DFT results

splitting of chemisorbed Si₃H₈ into adsorbed SiH₃SiHSiH₃ and a hydrogen adatom on Si-terminated NiSi₂(111); r2SCAN+rVV10//rev-vdW-DF2 (remark: the same calculation in rev-vdW-DF2 missed its lab check); activation energy from the adsorbed reactant: 0.52 eV; E_a,app (from the gas-phase reactant): 0.01 eV
reaction Ni(iPr-dad)2* → Ni(CH3CH(CH3)NCHCHNC(CH3)CH3)(iPr-dad)* + H* on Al/Ni-terminated NiAl(110), iPr-dad: 1,4-diisopropyl-1,4-diazabutadiene; r2SCAN+rVV10//rev-vdW-DF2 (remark: the same calculation in rev-vdW-DF2 missed its lab check); activation energy from the adsorbed reactant: 0.27 eV; E_a,app (from the gas-phase reactant): -0.96 eV
H transfer from adsorbed Si₂H₆ to the Mo/Si-terminated tetragonal MoSi₂(110) surface to give SiH₃SiH₂* and H*; RPBE//rev-vdW-DF2 (remark: an adsorbate has partly split; it probably has a faster way to split); activation energy from the adsorbed reactant: 0.82 eV
CH₃CCCCH₂* fragmentation step giving CH₃CC* + CH₂C* on a RhAl(110) slab with an Al/Rh mixed termination; r2SCAN+rVV10//rev-vdW-DF2 (remark: the same calculation in rev-vdW-DF2 missed its lab check); activation energy from the adsorbed reactant: 1.41 eV
Al(CH₃)₂Br* → Al(CH₃)Br* + CH₃* on Al-terminated γ-TiAl(110); RPBE//rev-vdW-DF2 (remark: the saddle has no imaginary mode on a rigid slab); activation energy from the adsorbed reactant: 0.00 eV; E_a,app (from the gas-phase reactant): -0.52 eV
reaction cyclo[C(CH3)CH2CH2CHCH]* → MeCpH* + H* on Ir(211), MeCpH: 1-methylcyclopentadiene; rev-vdW-DF2 (remark: this method missed its lab check); activation energy from the adsorbed reactant: 0.10 eV
reaction Ru(dmbd)(CO)2* → Ru(dmbd)(CO)* + CO* on Ru/Si-terminated CsCl-type RuSi(110), dmbd: 2,3-dimethylbutadiene; rev-vdW-DF2 (remark: this method missed its lab check); activation energy from the adsorbed reactant: 0.12 eV
the reaction SiCl* → Cl* + Si* on Rh(211) precovered with 23.4 Si per nm², 1.07 nm² cell; optB88-vdW//rev-vdW-DF2 (remark: the same calculation in rev-vdW-DF2 missed its lab check on clean surfaces' barriers; the surface itself rearranges; the layer rearranges into a lower form than its reference; an adsorbed state may be short-lived; the layer has a lower arrangement that the search missed; the barrier may be far too high, as the path may not begin at the reactant's lowest pose; counts from the reactant's rearranged layer; the top may be too high, as its layer is in a higher form than the reactant's; only an estimate, as no saddle converged); activation energy from the adsorbed reactant: 0.53 eV
splitting of chemisorbed SiHCl into adsorbed SiH and a chlorine adatom on Si-terminated Mo₃Si(110); rev-vdW-DF2 (remark: this method missed its lab check); activation energy from the adsorbed reactant: 0.43 eV
dissociation of adsorbed BHF into adsorbed BF and H on Mo(111); optB88-vdW//rev-vdW-DF2 (remark: the same calculation in rev-vdW-DF2 missed its lab check); activation energy from the adsorbed reactant: 0.20 eV
splitting of chemisorbed SiH₂CH₃ into adsorbed SiHCH₃ and a hydrogen adatom on Si-terminated TaSi₂(10-12); rev-vdW-DF2 (remark: this method missed its lab check; further bonds break past the saddle); activation energy from the adsorbed reactant: 0.06 eV
dissociation of adsorbed BF₂ into adsorbed BF and F on W(110); rev-vdW-DF2 (remark: this method missed its lab check); activation energy from the adsorbed reactant: 0.29 eV